Calculated properties

When a sheet of SiBiTe3 is calculated with r2SCAN, the E_vac − E_VBM is 5.54 eV.

When the (110) surface of Rh4Co5 (I4/mmm) (10.8 Å film) is calculated with HSE06, the computed E_g is 0.00 eV.

When a Br_Te center in ZrSeTe (P2₁/m, no. 11) (dopant: Br, 6.25%) is calculated with BEEF-vdW, the computed energy gap between occupied and unoccupied states is 0.000 eV.

When ScAl₅N₆(10-10) (P31m, no. 157) (film thickness 14.3 Å) is calculated with r2SCAN, the E_vac − E_VBM is 6.08 eV.

When CsRbK₄Br₆ (C2/m, no. 12) is calculated with EV93, the relative permittivity ε_r (electronic contribution, averaged over directions) is 2.417 and the polarization-averaged long-wavelength refractive index is 1.555.

When the (11-20) surface of InAlBP3 (P3m1) (5.6 Å film) is calculated with HSE06, the surface energy γ is 0.40 J/m².

We ran PET-OMat-S (machine-learned potential) on a Pt_Mg center in Mg₂Si (Fm-3m, no. 225) (substituted fraction x = 1/16) and found that its ΔE_sub is -0.17 eV.

When LaRh₂Zn₅(010) (Immm, no. 71) (film thickness 3.7 Å) is calculated with HSEsol (remark: doubtful), the density of states within about 0.2 eV of the Fermi energy is 0.336 states/eV per atom.